We ran MACE-MPA-0 (machine-learned potential) on ZnAsP [R3m] and found that its elastic constant C11 is 86.05 GPa, its elastic constant C12 is 45.01 GPa, its elastic constant C13 is 25.72 GPa, its elastic constant C33 is 84.71 GPa, its elastic constant C44 is -2.42 GPa and its highest zone-centre vibration of the computed cell is 260.5 cm⁻¹. When Cs5KSbAs [P-6m2] (1 + 1 superlattice) is calculated with PET-OMat-S (machine-learned potential), the elastic constant C11 is 8.53 GPa, the elastic constant C12 is 13.39 GPa, the elastic constant C13 is 3.98 GPa, the elastic constant C33 is 19.52 GPa, the elastic constant C44 is 3.73 GPa and the highest zone-centre vibration of the computed cell is 93.08 cm⁻¹. When MoSi2-type Au2Al [I4/mmm] is calculated with EAM (force field), the elastic constant C11 is 110.0 GPa, the elastic constant C12 is 124.9 GPa, the elastic constant C13 is 101.9 GPa, the elastic constant C33 is 123.9 GPa and the elastic constant C44 is 31.91 GPa. When TaNb5 [P-3m1] is calculated with PET-OMat-S (machine-learned potential), the elastic constant C11 is 183.4 GPa, the elastic constant C12 is 159.4 GPa, the elastic constant C13 is 169.2 GPa, the elastic constant C33 is 173.2 GPa, the elastic constant C44 is 25.07 GPa and the highest zone-centre vibration of the computed cell is 208.8 cm⁻¹. We ran PET-OMat-S (machine-learned potential) on CuCd5 [P4/mmm, No. 123] and found that its elastic constant C11 is 59.49 GPa, its elastic constant C12 is 50.03 GPa, its elastic constant C13 is 43.56 GPa, its elastic constant C33 is 53.72 GPa, its elastic constant C44 is -1.78 GPa and its highest zone-centre vibration of the computed cell is 145.2 cm⁻¹. We ran SevenNet-l3i5 (machine-learned potential) on Th2CuAgAs2O2 [P-4m2] and found that its elastic constant C11 is 162.1 GPa, its elastic constant C12 is 106.4 GPa, its elastic constant C13 is 64.68 GPa, its elastic constant C33 is 123.2 GPa and its elastic constant C44 is -14.82 GPa. We ran PET-MAD-S 1.6 (machine-learned potential) on YCu3AsP [P-3m1, No. 164] ((2+2) SL) and found that its elastic constant C11 is 189.7 GPa, its elastic constant C12 is 86.13 GPa, its elastic constant C13 is 63.65 GPa, its elastic constant C33 is 147.0 GPa and its elastic constant C44 is 19.77 GPa. We ran HSE06 on L10 NiFe [P4/mmm] (remark: doubtful: the result may have an error that comes from the set-up or the analysis) and found that its elastic constant C11 is 1.95 GPa, its elastic constant C12 is 336.2 GPa, its elastic constant C13 is 235.4 GPa, its elastic constant C33 is 202.7 GPa and its elastic constant C44 is -56.70 GPa. We ran PET-MAD-S 1.6 (machine-learned potential) on YCu3P2 [P-3m1, No. 164] and found that its elastic constant C11 is 202.2 GPa, its elastic constant C12 is 84.84 GPa, its elastic constant C13 is 75.02 GPa, its elastic constant C33 is 153.1 GPa and its elastic constant C44 is 26.82 GPa. We ran PET-OMat-S (machine-learned potential) on VSiO2 [R-3m, No. 166] (remark: doubtful: it relaxed to a cell whose proportions differ from the given one's by over 8%) and found that its elastic constant C11 is 109.3 GPa, its elastic constant C12 is 100.6 GPa, its elastic constant C13 is 126.0 GPa, its elastic constant C33 is 414.6 GPa, its elastic constant C44 is 113.7 GPa and its highest zone-centre vibration of the computed cell is 543.8 cm⁻¹. We ran SevenNet-l3i5 (machine-learned potential) on CoPdMnNi [R-3m] (2 + 2 superlattice) and found that its elastic constant C11 is 380.9 GPa, its elastic constant C12 is 254.8 GPa, its elastic constant C13 is 198.5 GPa, its elastic constant C33 is 550.3 GPa and its elastic constant C44 is -1.17 GPa. When Cu2CrSbTe4 [R-3m, No. 166] ((1+1) SL) is calculated with PBEsol, the elastic constant C11 is 49.56 GPa, the elastic constant C12 is 20.16 GPa, the elastic constant C13 is 41.57 GPa, the elastic constant C33 is 158.6 GPa, the elastic constant C44 is 0.17 GPa and the largest spin moment on one atom is 3.150 μB. We ran PET-OMat-S (machine-learned potential) on TiRh2Si [I4/mmm, No. 139] and found that its elastic constant C11 is 221.3 GPa, its elastic constant C12 is 244.4 GPa, its elastic constant C13 is 161.7 GPa, its elastic constant C33 is 314.0 GPa and its elastic constant C44 is 66.42 GPa. When HfZrTa2Ge2 [I4mm, No. 107] is calculated with PET-MAD-S 1.6 (machine-learned potential), the elastic constant C11 is 157.8 GPa, the elastic constant C12 is 169.8 GPa, the elastic constant C13 is 71.87 GPa, the elastic constant C33 is 288.1 GPa and the elastic constant C44 is 67.12 GPa. When Au2Ga [I4/mmm] is calculated with PET-OMAD-S (machine-learned potential) (remark: doubtful: it relaxed to a cell whose proportions differ from the given one's by over 8%), the elastic constant C11 is 108.6 GPa, the elastic constant C12 is 102.7 GPa, the elastic constant C13 is 126.4 GPa, the elastic constant C33 is 208.6 GPa, the elastic constant C44 is -8.62 GPa and the highest zone-centre vibration of the computed cell is 150.1 cm⁻¹. We ran MACE-MPA-0 (machine-learned potential) on Pd2AgHg [P4/mmm, No. 123] and found that its elastic constant C11 is 101.0 GPa, its elastic constant C12 is 118.8 GPa, its elastic constant C13 is 100.9 GPa, its elastic constant C33 is 132.7 GPa, its elastic constant C44 is 61.91 GPa and its highest zone-centre vibration of the computed cell is 146.5 cm⁻¹. We ran PET-OMAD-S (machine-learned potential) on AlB2-type CaSi2 and found that its elastic constant C11 is 96.75 GPa, its elastic constant C12 is 98.92 GPa, its elastic constant C13 is 21.78 GPa, its elastic constant C33 is 97.03 GPa and its elastic constant C44 is 37.56 GPa. We ran EAM (force field) on TaCo2Al [Fm-3m, No. 225] and found that its elastic constant C11 is 134.0 GPa, its elastic constant C12 is 136.6 GPa and its elastic constant C44 is 59.90 GPa. We ran PET-OMat-S (machine-learned potential) on Ti4CrWAl4 [P4/m, No. 83] and found that its elastic constant C11 is 123.6 GPa, its elastic constant C12 is 84.68 GPa, its elastic constant C13 is 92.54 GPa, its elastic constant C33 is 140.8 GPa, its elastic constant C44 is 90.12 GPa and its highest zone-centre vibration of the computed cell is 417.5 cm⁻¹. We ran PET-OMat-S (machine-learned potential) on WRu2In [Fm-3m] and found that its elastic constant C11 is 206.3 GPa, its elastic constant C12 is 231.9 GPa, its elastic constant C44 is 62.91 GPa and its highest zone-centre vibration of the computed cell is 198.7 cm⁻¹.